DFT results

formula, system, theory, remark, quadrupole coupling C_Q of ¹⁷O [MHz]
amorphous-phase InGaZnO4, "O atom (bonded to 1 In, 1 Ga and 1 Zn at 1.83 to 2.18 Å), quenched, defect-free, sample ID 2", r²SCAN with semicore states, such values missed their lab check; a learned potential made the glass, 3.86